With PET-OMat-S (machine-learned potential), we obtain for a sheet of Cu2WS4 (+4% uniaxial strain in its plane, at right angles to a shortest lattice vector, other dimensions held) an energy relative to the unstrained structure of 10.54 meV atom⁻¹ and a uniaxial stress (tension positive) of 1.894 N/m.

Calculations on ordered Cd0.2Zn0.8S (I-4m2) (under biaxial strain of +2% in the (110) plane) with Stillinger-Weber (force field) yield an energy relative to the unstrained structure of 4.519 meV atom⁻¹ and a mean in-plane stress σ_∥ (positive = tensile) of 1.735 GPa.

Calculations on BaSnP2O8 (C2/m) (+2.4% uniaxial strain along [001]) with LDA (remark: doubtful: it includes the strain energy of another functional's geometry) yield an energy relative to the unstrained structure of 4.248 meV atom⁻¹.

Calculations on Y3In2Al3N8 (Cm) (under biaxial strain of -1.6% in the (001) plane) with SevenNet-0 (machine-learned potential) yield an energy relative to the unstrained structure of 2.450 meV atom⁻¹ and a mean in-plane stress σ_∥ (positive = tensile) of -3.343 GPa.

With GFN1-xTB (tight binding), we obtain for ordered Ga0.5Al0.5P (P-4m2) (ε_[100] = +3%, uniaxial) an energy relative to the unstrained structure of 5.855 meV atom⁻¹ and a uniaxial tensile stress (negative in compression) of 2.819 GPa.

Calculations on ZrTa2Mo3C6 (P2/m) (+1.6% biaxial strain in the (001) plane) with PET-MAD-S 1.6 (machine-learned potential) yield an energy relative to the unstrained structure of 6.426 meV atom⁻¹ and a mean in-plane stress σ_∥ (positive = tensile) of 6.106 GPa.

With LDA, we obtain for ordered Sn0.25Ge0.75Se (Pm) (uniaxially strained by +2% along [100], zero transverse strain) an energy relative to the unstrained structure of 1.262 meV atom⁻¹ and a uniaxial tensile stress (negative in compression) of 0.854 GPa.

Calculations on Ba2NbSnO6 (P4/mmm) (under biaxial strain of -0.75% in the (001) plane) with PBE yield an energy relative to the unstrained structure of 1.727 meV atom⁻¹ and a mean in-plane stress σ_∥ (positive = tensile) of -2.240 GPa.

With MACE-MPA-0 (machine-learned potential), we obtain for Hf2CN (R-3m) (under biaxial strain of +0.5% in the (0001) plane) an energy relative to the unstrained structure of 1.105 meV atom⁻¹ and a mean in-plane stress σ_∥ (positive = tensile) of 2.943 GPa.

Calculations on WN (P6_3mc) (under biaxial strain of +3% in the (0001) plane) with PET-OMAD-S (machine-learned potential) yield an energy relative to the unstrained structure of 19.05 meV atom⁻¹ and a mean in-plane stress σ_∥ (positive = tensile) of 8.194 GPa.

Calculations on Cd5HgSe6 (Cm) (ε_[100] = +2.4%, uniaxial) with PBEsol yield an energy relative to the unstrained structure of 2.052 meV atom⁻¹ and a uniaxial tensile stress (negative in compression) of 1.040 GPa.

Calculations on ordered Zr0.5Ti0.5O2 (P2_1/m) (under biaxial strain of +0.75% in the (100) plane) with PBE yield an energy relative to the unstrained structure of 1.112 meV atom⁻¹ and a mean in-plane stress σ_∥ (positive = tensile) of 2.228 GPa.

Calculations on tetragonal perovskite PbTiO3 (ε_[110] = +0.75%, uniaxial) with PBE yield an energy relative to the unstrained structure of 0.401 meV atom⁻¹ and a uniaxial tensile stress (negative in compression) of 1.231 GPa.

With PBE, we obtain for Ni3Cu5 (P2/m) (+0.75% biaxial strain in the (010) plane) an energy relative to the unstrained structure of 0.915 meV atom⁻¹ and a mean in-plane stress σ_∥ (positive = tensile) of 1.944 GPa.

Calculations on ordered W0.75Mo0.25O3 (P4) (-3% biaxial strain parallel to (001), zero out-of-plane strain) with PBE yield an energy relative to the unstrained structure of 12.57 meV atom⁻¹ and a mean in-plane stress σ_∥ (positive = tensile) of -5.499 GPa.

Calculations on ordered In0.5Ga0.25Al0.25P (R3m) (ε_[11-20] = -2.4%, uniaxial) with PET-MAD-S 1.6+D3(BJ) (machine-learned potential) yield an energy relative to the unstrained structure of 4.141 meV atom⁻¹ and a uniaxial tensile stress (negative in compression) of -2.471 GPa.